DFT results

According to the Wannier-Mott model (on r2SCAN's masses and permittivity), rhombohedral Cd7LiO32PdRh15 (R3m) (remark: by the Wannier-Mott model) has a calculated excitonic binding energy entering the optical bandgap of 0.17 eV.

According to the Wannier-Mott model (on r2SCAN's masses and permittivity), rhombohedral Ba2BiInO6 (R-3) has a calculated excitonic binding energy entering the optical bandgap of 0.13 eV.